r2SCAN run on MnB4, (010) film, about 11 Å thick, with C for the outermost B (remark: doubtful) finished: density of states within about 0.2 eV of the Fermi level = 0.213 states/eV per atom
PBEsol run on Zr3Hf2Sb3 (P6_3/mcm), substitutional Nb on the Hf site, 1/8 substitution finished: substitution energy = 0.34 eV
r2SCAN run on Zn2Hg2S3Se (Cm), substitutional Bi on the Se site, 1/4 substitution finished: lattice constant a = 15.16 Å, lattice constant b = 4.027 Å, lattice constant c = 7.050 Å, mean distance from the doped site to its 4 nearest neighbours = 2.688 Å, change in volume per atom = 1.892 %
r2SCAN run on Al4NAsBiSb (Pm) finished: volume = 23.9 Å³/atom
HSE06 run on Zn2Au4ScMg (R-3m), neutral Au-on-Zn antisite defect, supercell of 32 atoms finished: density of states within about 0.4 eV of the Fermi level = 0.268 states/eV per atom
PET-OMat-S (machine-learned potential) run on Mn2Ge (I4/mmm) finished: volume = 13.5 Å³/atom
r²SCAN+D3(BJ) run on monoclinic indium germanate, substitutional Zr on the In site, 1/6 substitution finished: substitution energy = -3.94 eV
PBEsol run on ZnCd4SeTe4 (Cm) finished: calculated band gap = 0.58 eV
PET-OMat-S (machine-learned potential) run on Y2Rh2Au (P4/mbm) finished: volume = 20.4 Å³/atom
HSE03 run on Rb2LiVF6 (Fm-3m) finished: largest spin moment on one atom = 1.867 μB
r²SCAN+rVV10 run on Co2Ge3O8 (C2/m), (100) face, slab thickness = 4.8 Å finished: magnetic moment = 0.46 μB/atom
HSE06 run on In4MgCa3 (P4/mmm), (110) face, slab thickness = 5.3 Å (remark: doubtful: the cells may differ in a second way, such as a distortion that only some of them made, so their differences needn't come from the stated change) finished: density of states within about 0.2 eV of the Fermi level = 0.407 states/eV per atom
LDA run on GaZnCa6 (I4/mmm), (100) face, slab thickness = 7.8 Å finished: work function = 2.91 eV
HSE06 run on Cs2CuMnI3Cl3 (Fmm2) finished: magnetic moment = 0.40 μB/atom
r²SCAN+SOC run on Al5Ir4Nb (P4/mmm), substitutional Sn on the Al site (site 3 of 3), 1/20 substitution finished: density of states within about 0.4 eV of the Fermi level = 0.302 states/eV per atom
LDA run on Mo2Nb (P-3m1), (10-10) face, slab thickness = 15.5 Å (remark: doubtful: it includes the strain energy of another functional's geometry) finished: surface energy = 3.34 J/m2